Computed values

## bare monoclinic ZrO2(-111), band of the symmetric Si-C stretch of CH3 bonded to Si (one mode per cell) at the reacting site after the step SiMe3(NMe2) → SiMe3* + NMe2*, 1.3 nm² cell
PBEsol results
remark: not checked against measurements; the product may have lower forms; rough, from few k-points
IR intensity per cell summed over both in-plane directions: 0.5 km/mol